HSE06 on r2SCAN geometries gives an O atom (bonded to 3 Ga at 1.86 to 1.88 Å) in a-InGaZnO4 at a low density of 5.24 g/cm³ (melt-quench model no. 7, without defects) (remark: such values missed their lab check; a learned potential made the glass) a ¹⁷O quadrupolar coupling constant C_Q of 6.50 MHz.
DFT (r2SCAN) predicts that an O atom (bonded to 2 In, 1 Ga and 2 Zn; 3.97 Å from the defect) at interstitial H (charge -1; as H on metal; nearest metals Ga at 1.6 Å, Ga at 2.4 Å, In at 2.4 Å, Zn at 2.5 Å and Zn at 3.2 Å) in amorphous InGaZnO_x (In/Ga/Zn molar ratio 1/1/2) (remark: such values missed their lab check; a learned potential made the glass; usually not the lowest form at this charge) has a ¹⁷O quadrupolar coupling constant C_Q of 2.19 MHz and an asymmetry ηQ of the quadrupole coupling tensor of 0.70.